Calculated properties

r²SCAN-D4/SMD//B3LYP-D4 gives the splitting of the silicon–oxygen bond in Si(OH)F2-OH by an F⁻ ion in water (3 additional explicit water molecules, 1 M etchant, associative mechanism) (remark: this method missed its lab check; in ωB97M-V/SMD it lies below a neighboring minimum, so is no barrier from that side) a Gibbs energy ΔG at 25 °C of transition state 2 (2 hydrogen transfers) referenced to infinitely separated reactants of 42.6 kJ mol⁻¹ and a ΔG(TS3, Si–O cleavage + H transfer) vs. separated reactants at 25 °C of 48.3 kJ mol⁻¹.
ωB97M-V//r²SCAN+rVV10 gives the ligand transfer O* + COF2 → O-COF* + F*, which hands F to a top Zr atom (originally bonded to 6 O) on adsorbate-free m-ZrO2(-111) (1.33 nm² supercell) (remark: not checked against measurements; the ligand ends on another atom) an energy of the product relative to the separated reactants of -2.95 eV.
HSE gives B replacing Mg neighboring Ga replacing Mg in B1 MgO (charge +1, spin 1/2, about Cs symmetry, nucleus: O with 1 B at 1.53 Å and 5 Mg at 2.09 to 2.39 Å, 1.53 Å from the atom with the most spin) (remark: this charge is never the stable one) a smallest-magnitude principal value of the ¹⁷O hyperfine tensor of -57.9 MHz, a ¹⁷O HFC principal value A_ii (second largest in magnitude) of -58.4 MHz, a ¹⁷O principal hyperfine coupling constant (largest in magnitude) of -76.6 MHz and a core contribution to the ¹⁷O Fermi contact term of 2.89 MHz.
r²SCAN+rVV10 on rescaled r²SCAN geometries gives I at an interstitial site in TaN in P-62m, No. 189 (lowest-energy site, I referenced to gas-phase I2) (remark: not checked against measurements; the small cell strains the interstitial, raising its energy) a dissolution energy neglecting zero-point vibrations of 12.65 eV and an E_sol incl. r2SCAN ZPE of 12.69 eV.
PBEsol ΔSCF on r²SCAN+rVV10 geometries gives a surface W atom (bonded to H and 10 W; level with the adsorbate-free surface's top heavy atom; one of 3 alike) beside reacted H2Se (split into Se (on W) and 2 × H (on W)) on clean W(110) (adsorbate coverage of 0.88 per nm²) (remark: its lab check passed, but had no case like this; other products may be lower) an E_B(W 4f7/2) (E_F = 0, calibrated to one experimental line) of 31.21 eV and a XPS chemical shift of W 4f7/2 from the substrate component of -0.18 eV.
PBE0-D3(BJ)/SMD//B3LYP-D4 with 12 explicit outer waters gives the aqueous equilibrium [Hg(C2H7NO)(H2O)3]²⁺ ⇌ [Hg(C2H7NO)(OH)]⁺ + 2 H2O + H⁺ (ligand, in any protonation state: ethanolamine) (remark: the same calculation in ωB97M-V/SMD missed its lab check; the method's mean absolute error on like measurements is 2.2 log units) a pKa (25 °C) of 0.7.
LAK on r²SCAN geometries predicts that an O atom (neighbours Ga at 1.94 Å (which has 3 O), In at 2.13 Å (5 O), In at 2.17 Å (6 O); 2.64 Å from the defect) at an O vacancy holding one H (charge -1; as H on metal; the missing O was bonded to 2 In and 2 Ga; nearest metals Ga at 1.9 Å, In at 2.1 Å, In at 2.2 Å, Ga at 2.3 Å and Ga at 3.6 Å) in indium gallium oxide (amorphous, 1 In per 1 Ga) (remark: such values missed their lab check; a learned potential made the glass; metals trap two of the electrons, and in HSE06 such forms are almost never as stable as charge +1) has a ¹⁷O quadrupolar coupling constant C_Q of 4.89 MHz and a quadrupolar asymmetry of 0.21.
r²SCAN+rVV10 gives an O dangling bond (back-bonded to two Al atoms) with added H near the amorphous Al2O3/monolayer MoS2 interface (1.2 angstroms inside the Al2O3 (amorphous) from interface 1) (remark: one site in one model; includes a wider rearrangement of the stack; a lower structure may be missing; not checked against measurements) a binding energy (positive if bound) relative to interstitial H 6.5 Å into the amorphous Al2O3 (Fermi level at the VBM of monolayer MoS2) of 1.44 eV.
DD-PBE0 on r²SCAN geometries gives Fe dissolved interstitially in amorphous silicon nitride SiN:H with 20% H (energetically preferred site of each cell, arithmetic mean over cells) (remark: not checked against measurements; the glass is a bond-switching model; the guest binds to a flaw of the glass in some cells; this method may prefer other sites) a (0/2+) thermodynamic transition level above the valence band edge of 2.65 eV.
rev-vdW-DF2 predicts that Zr_Mo defect at a depth of 2.3 Å in Mo/Si-terminated tetragonal MoSi2(110) (remark: this method missed its lab check on pure metals) has a substitution energy of Zr for Mo relative to bulk Zr and bulk Mo of 0.74 eV and a segregation energy relative to the equivalent site 4.6 Å below the surface (negative if this site is favored) of -0.16 eV.
HSE06 on r²SCAN geometries predicts that the S primary knock-on atom (PKA) in MoS2 (2H phase, Mo coordination 3, 150 atoms, 0 K, r2SCAN+rVV10 a and c, Miller-Bravais recoil direction [-1 0.04 0.96 0.42], 4° from the nearest bond, impact parameter 0.2 Å relative to the Mo atom 2.4 Å ahead, one trajectory, recoil energy 24.8 eV) (remark: not checked against measurements) has a stored defect energy after relaxation of 6.09 eV.
HSE gives interstitial Mo (Mo_{i}) diffusion in wurtzite GaN (path: the lowest for long-range travel within one plane, charge +3) (remark: a change of spin could lower the barrier; the supercell may bias an open shell's anisotropy; a doubtful electronic state; not checked against measurements) a slope of migration energy vs. tensile biaxial strain in the (001) plane of -10 meV/%, a minimum strain derivative of the migration barrier over orientations, uniaxial stress along [100] (tensile strain positive) of -12 meV/% and a maximum strain derivative of the migration barrier over orientations, uniaxial stress along [100] (tensile strain positive) of 1 meV/%.
r²SCAN on r²SCAN+rVV10 geometries gives a surface Si atom (bonded to 4 Ni and Si, and to O of the adsorbate; level with the adsorbate-free surface's top heavy atom) beside intact adsorbed tBuOH on clean NiSi(010) surface (indexed in Pnma with b as the shortest axis) (adsorbate coverage of 0.89 per nm²) (remark: the thin slab distorts; the surface is metastable, as it has a lower form) a ground-state q_Bader(Si) of 0.79 e and a final-state Bader charge of Si, including the core-hole charge of 0.10 e.
ωB97M-V/SMD//B3LYP-D4 with no outer waters and a literature proton hydration energy predicts that the conversion of aqueous [Zn(C3H4N2)2(H2O)4]²⁺ to [Zn(C3H4N2)2(OH)(H2O)]⁺ and H⁺ accompanied by loss of 2 H2O molecules (ligand, in any protonation state: imidazole) (remark: this method missed its lab check; the method's mean absolute error on like measurements is 4.1 log units) has a pKa (25 °C) of 4.0 and a standard Gibbs free energy change for the reaction at 25 °C of 22.8 kJ mol⁻¹.
HSE gives Y replacing Hf neighboring H at an interstitial site in zircon-type HfSiO4 (charge +1, spin 1/2, about C1 symmetry, nucleus: Si with 4 O at 1.60 to 1.68 Å, 1.68 Å from the atom with the most spin) (remark: the isotropic part lacks core polarization) a ²⁹Si HFC A_xx (principal value of smallest magnitude) of 20.3 MHz, a ²⁹Si A-tensor principal component of second-largest magnitude of 22.0 MHz and a largest-magnitude principal value of the ²⁹Si hyperfine tensor of 23.1 MHz.
r²SCAN gives Ta-site Nb in amorphous Cu50Ta50 (avg. over sites) (remark: a learned potential made the glass) an atoms-in-molecules (AIM) charge on Nb of 0.54 e, an atomic volume of Nb from Bader analysis of 15.9 Å3, a magnetic moment of Nb of 0 μB and a shortest Nb–X distance (X = any atom) of 2.54 Å.